{"compound": "Ca3(PO4)2", "space_group": "P21/c", "observed": "Ca3(PO4)2 (β (low-temperature form), R3c): formation enthalpy -984.9 kcal/mol, or -3.285 eV/atom (298 K)", "method": "DFT (r2SCAN)", "E_form [eV per atom]": -3.1}
{"compound": "Al2 As2 Mg1 Te2 Zn1", "space_group": "No. 26", "method": "DFT (r2SCAN)", "E_form [eV per atom]": -0.6}
{"compound": "Co1 O4 V1", "space_group": "No. 12", "method": "r²SCAN+U", "E_form [eV per atom]": -1.8}
{"compound": "Cl2 La2 O7 Ta2", "space_group": "No. 84", "method": "DFT (r2SCAN)", "E_form [eV per atom]": -3.2}